{"formula": "layered perovskite TiLaKO₄", "case": "under biaxial strain of +0.8% in the (001) plane", "xc": "DFT-r2SCAN", "effective mass of electrons [mₑ]": 0.88}
{"formula": "Pd2TeSeS2", "sg": "Pc", "case": "+3.6% uniaxial strain along [001], other dimensions held", "xc": "DFT-HSE06", "calculated energy band gap [eV]": 1.35}